Computed values

gas-phase reaction ZnH(SMe) → Zn + MeSH by r2SCAN-D4//PBE0-D3(BJ) (remark: not checked against measurements) → reaction enthalpy change, ΔH_rxn (298 K) 79.9 kJ mol⁻¹
amorphous SiO2 with 4.1 OH per nm², reaction OH* + aniline → NHPh* + H2O (surface group's replacement), 1.45 nm² cell by RPBE//r2SCAN+rVV10 (remark: not checked against measurements; one patch of a glass that a learned potential made) → precursor-state adsorption energy before reaction (negative = bound) 0.15 eV, reaction energy from separated reactants to separated products 0.65 eV, E_rxn at the most stable site found (separated products vs. separated reactants) 0.73 eV, reaction energy ΔE, separated reactants → adsorbed products (before desorption) 0.57 eV, product desorption energy 0.08 eV
hydroxylated rutile SnO2(110) with 4.7 on-top OH and 4.7 bridging OH per square nanometre, reaction O-Sn(NMe2)3* + H2O → O-Sn(NMe2)2(OH)* + HNMe2 (co-reactant's ligand exchange; following O-H* + Sn(NMe2)4 → O-Sn(NMe2)3* + HNMe2; the grafted Sn is bonded to one O and one OH of the surface), 1.29 nm² supercell by RPBE//r2SCAN+rVV10 (remark: not checked against measurements; other bonds change too; sensitive to the slab's thickness) → reaction energy from separated reactants to separated products -1.55 eV
amorphous In-Zn-O with In:Zn = 1:3, O atom (bonded to 1 In and 3 Zn; 3.05 Å from the defect) at an O vacancy (charge +2; the missing O was bonded to 1 In and 3 Zn; nearest metals Zn at 1.9 Å, In at 2.6 Å, Zn at 2.7 Å, Zn at 2.7 Å and Zn at 3.1 Å) by DFT (r2SCAN) (remark: not checked against measurements; a learned potential made the glass; without the cell's charged background, about 0.2 eV higher per unit of positive charge; with the core hole its sign may differ) → initial-state O 1s binding energy relative to the average for oxygen in the defect-free film 0.70 eV, initial-state ΔBE(O 1s) vs. the same atom without the defect 0.26 eV
amorphous oxide with a metal composition of In:Ga:Zn = 1:3:6, O atom (bonded to 1 In, 1 Ga and 1 Zn; 2.66 Å from the defect) at interstitial H (charge +1; as a hydroxyl; nearest metals Ga at 2.4 Å, In at 2.6 Å, In at 2.6 Å, Zn at 2.7 Å and Zn at 2.9 Å) by HSE06 on r2SCAN geometries (remark: such values missed their lab check; a learned potential made the glass) → oxygen-17 quadrupolar coupling C_Q 5.30 MHz
Mo3Si [Pm-3n, no. 223] by PBEsol on rescaled r2SCAN geometries (remark: not checked against measurements) → bulk ballistic conductance per unit area along [100] at room temperature 0.810 ×10¹⁵ S/m²
bare tetragonal SrTiO3(001), TiO2-ended, etch step CF4(g) → CF2 (on 1 O) + 2 F (each on 1 Ti) (CF4 breaking its C-F bond), 1.21 nm² cell by RPBE//r2SCAN+rVV10 (remark: not checked against measurements) → adsorption energy of the unreacted molecule (negative = exothermic) 0.19 eV, E(product) − E(separated reactants) -1.26 eV
W, point defect O_i, in the lowest-lying minimum on its diffusion path by DFT (r2SCAN) (remark: the same calculation in PBEsol missed its lab check) → lowest principal value of the force dipole tensor (positive when it dilates the crystal) 18.1 eV, median of the three elastic dipole tensor eigenvalues (positive when the crystal tends to expand) 19.1 eV, elastic dipole tensor, max. principal value (> 0 for expansion) 19.1 eV
Pca2_1 ZrO2 (001) slab in vacuum (6 cation layers), polar axis along c, under -3% biaxial strain, clean surfaces labeled by the as-cut polarization by r2SCAN+rVV10 (remark: not checked against measurements; the film left that phase as it relaxed, and what it became depends on the search; the k-mesh can miss a band edge) → IP of the P+ surface 7.78 eV, IE of the P⁻ face 7.78 eV, EA (positive polar face) 3.71 eV, electron affinity (negative polarization face) 3.71 eV, calculated band gap Eg (counting any surface states) 4.1 eV
bare α-Al2O3(0001), C atom (bonded to H and 2 C, and to Al of the surface) of intact adsorbed ZrCp(NMe2)3, coverage 0.73 per nm² by HSE06 ΔSCF on r2SCAN+rVV10 geometries (remark: not checked against measurements; partly dissociated, with a bond stretched by over 18%; at best metastable, as a reacted form is lower) → core-level C 1s binding-energy shift (relative to C bonded to H, 2 C and Zr in gaseous ZrCp(NMe2)3) -0.53 eV
one N atom replacing one O atom in amorphous In-Ga-Zn oxide (In:Ga:Zn atomic ratio 2:3:1), on a fourfold-coordinated O site with Ga (1.95, 2.12 Å) and In (2.13, 2.30 Å) neighbors in the defect-free host by hybrid DFT (HSE06) (remark: a learned potential made the glass; not checked against measurements, and a related check on crystals missed; the RPA puts such levels lower in energy; one site in one model) → (-/+) defect level below the bottom of the conduction band 0.98 eV
amorphous In-Ga-O with In:Ga = 1:1, O atom (bonded to 1 In and 2 Ga; 2.67 Å from the defect) at interstitial H (charge -1; as H on metal; nearest metals Ga at 1.6 Å, In at 1.9 Å, Ga at 2.7 Å, In at 2.9 Å and Ga at 3.0 Å) by DFT (r2SCAN) (remark: such values missed their lab check; a learned potential made the glass; usually not the lowest form at this charge) → oxygen-17 quadrupolar coupling C_Q 4.58 MHz, EFG tensor asymmetry 0.88
near-interface C dangling bond with three Si neighbours in SiO2 on the polar 4H-SiC surfaces, 0.8 Å into the 4H-SiC from interface 2, the C face, (000-1), of 4H-SiC against SiO2, total charge 0, reaction: C• + H2O → C-OH + H by LC-ωPBE + transition-state theory with a kT/h prefactor (remark: one path at one site in one model; not checked against measurements) → common logarithm of the forward rate coefficient in s⁻¹, with zero-point correction, at 125 °C -17.5, common logarithm of the forward rate coefficient in s⁻¹, with zero-point correction, at 400 °C -4.9, zero-point-corrected log10 of the reverse reaction rate in s⁻¹ at 125 °C -1.5, zero-point-corrected log10 of the reverse reaction rate in s⁻¹ at 400 °C 4.6
the aqueous conversion of [Te(OH)3(H2O)2]⁺ (distorted square pyramidal, singlet) to [Te(OH)3(H2O)3]⁺ (octahedral, singlet), balanced by liquid water by LC-ωPBE-D3(BJ)/SMD//B3LYP-D4 with no outer waters (remark: not checked against measurements) → standard Gibbs energy change (ΔG°, 25 °C) 8.2 kJ mol⁻¹
Mo(NH)F2(ad) → Mo(NH)F(ad) + F(ad) on β-Mo2N(001) (Mo/N-terminated) by rev-vdW-DF2 (remark: this method missed its lab check) → transition-state energy relative to the adsorbed reactant 0.44 eV
SiO2 on polar GaN surfaces, Ga atom (bonded to 1 H at 1.53 Å and 3 N at 1.96 to 1.99 Å; 0.7 Å into the GaN from the interface at the Ga face (0001) of GaN) in a stack by PBEsol ΔSCF on HSE06 geometries (remark: atoms' shifts narrowly missed their lab check; one small model of the interface) → core-level shift (CLS) of Ga 2p from its mean binding energy at interior sites of the GaN -0.42 eV, initial-state component of the gallium 2p chemical shift from the mean peak position inside the GaN -0.46 eV, final-state contribution to the Ga 2p core-level shift relative to the mean line inside the GaN 0.04 eV